Calculated properties

DFT-r2SCAN gives Ca2LaPd4Ga2 (space group C2/m) a Drude plasma energy ħΩ_p of 3.88 eV, a root-mean-square Fermi velocity of 5.02 ×10⁵ m/s, a resistivity–mean free path product (ρλ) of 17.8 ×10⁻¹⁶ Ω m², a min. plasma freq. of 2.78 eV, a largest principal value of ω_p of 5.01 eV and a resistivity–mean free path product along the best axis of 12.2 ×10⁻¹⁶ Ω m².
DFT-r2SCAN gives RbNaTiO3 (space group C2/c) a Na quadrupolar coupling constant C_Q (absolute value) of 2.10 MHz, a max. NQR freq. (Na) of 1.05 MHz, a titanium electric field gradient (V_zz) of -1.92 ×10²¹ V/m², an electric field gradient asymmetry η at the titanium nucleus of 0.75, a Ti quadrupolar coupling constant C_Q (absolute value) of 11.5 MHz and a max. NQR freq. (Ti) of 2.31 MHz.
DFT-r2SCAN predicts that MgAg4Al (space group Amm2) has a hyperbolic bandwidth of 0.00 eV and an average interband ε₂ between 800 and 2500 nm of 20.
DFT-r2SCAN gives Pd2PtAu2 (space group C2/m) a Pd-4d N(E_F) per eV per Pd atom of 1.16, a Pt-5d N(E_F) per eV per Pt atom of 1.59 and an Au-5d N(E_F) per eV per Au atom of 0.33.